tetragonal titanium vanadium carbide TiV2C (No. 129), double counting: fixed, bands: r2scan, kelvin: 600 by r2SCAN+DMFT at 600 K with a fixed double counting, paramagnetic → paramagnet's gap by DMFT 0.0 eV, mass enhancement by DMFT 1.23, electronic heat capacity coefficient γ by DMFT, per formula unit 10.4 mJ/(mol K²), paramagnet's largest lasting local moment along one axis by DMFT 0.28 μB, largest instantaneous local moment along one axis by DMFT 1.86 μB
tetragonal calcium yttrium nickel nitride CaY5Ni2N6 (No. 99), double counting: fixed, bands: pbesol, kelvin: 600 by PBEsol+DMFT at 600 K with a fixed double counting, paramagnetic → paramagnet's gap by DMFT 0.0 eV, mass enhancement by DMFT 1.91, electronic heat capacity coefficient γ by DMFT, per formula unit 38.7 mJ/(mol K²), paramagnet's largest lasting local moment along one axis by DMFT 0.43 μB, largest instantaneous local moment along one axis by DMFT 1.07 μB